Q: What does r²SCAN give for the bcc Mo(110) / 4 atomic planes of W2N (fcc metal with ordered N in half of its octahedral holes)(001) / bcc Mo(110) junction (listed from the bottom up, matched at 8:3:8 surface cells, strained by up to 2.6%, each crystal's close-packed rows turned from the last one's by 8° then 8°) (remark: this method missed its lab check; an idealized interface; a layer is distorted or partly rebuilt; a lower structure may exist)?
A: The W$_{ad}$ of the Mo(bottom)/W$_{2}$N interface is 4.78 J m⁻².